At the r2SCAN level, Au5Sn (space group R32) (+1.6% biaxial strain in the (10-10) plane) (remark: doubtful) shows an E$_{strain}$ of 2.948 meV per atom.